{"compound": "Y₂Pd₉Ag", "space_group": "P4/mmm", "method": "DFT (r2SCAN)", "mean Bader basin volume (Y) [Å³]": 13.0, "mean Bader basin volume (Pd) [Å³]": 17.6, "mean Bader basin volume (Ag) [Å³]": 15.4}
{"compound": "RbNaTaBr6", "space_group": "P-31c", "method": "r2SCAN+rVV10", "mean Bader basin volume (Rb) [Å³]": 29.4, "mean Bader basin volume (Na) [Å³]": 9.5, "mean Bader basin volume (Ta) [Å³]": 13.6, "mean Bader basin volume (Br) [Å³]": 41.8}
{"compound": "Sr₂Zn₃Si", "space_group": "Fmmm", "method": "DFT (r2SCAN)", "mean Bader basin volume (Sr) [Å³]": 20.3, "mean Bader basin volume (Zn) [Å³]": 24.9, "mean Bader basin volume (Si) [Å³]": 31.1}
{"compound": "Y₃MgCu₃", "space_group": "Cmcm", "method": "DFT (r2SCAN)", "mean Bader basin volume (Y) [Å³]": 18.4, "mean Bader basin volume (Mg) [Å³]": 10.8, "mean Bader basin volume (Cu) [Å³]": 28.2}
{"compound": "Rb₃Ga₂F₉", "space_group": "P6₃/mmc", "method": "DFT (r2SCAN)", "mean Bader basin volume (Rb) [Å³]": 25.9, "mean Bader basin volume (Ga) [Å³]": 6.6, "mean Bader basin volume (F) [Å³]": 16.0}
{"compound": "Cd₄SiSe₆", "space_group": "Cc", "method": "r2SCAN+rVV10", "mean Bader basin volume (Cd) [Å³]": 20.6, "mean Bader basin volume (Si) [Å³]": 7.7, "mean Bader basin volume (Se) [Å³]": 32.7}
{"compound": "MnTe", "space_group": "Pnma", "method": "r2SCAN+rVV10", "mean Bader basin volume (Mn) [Å³]": 16.4, "mean Bader basin volume (Te) [Å³]": 43.2}
{"compound": "Zr₆AgAl", "space_group": "I4/mmm", "method": "DFT (r2SCAN)", "mean Bader basin volume (Zr) [Å³]": 21.2, "mean Bader basin volume (Ag) [Å³]": 24.1, "mean Bader basin volume (Al) [Å³]": 22.8}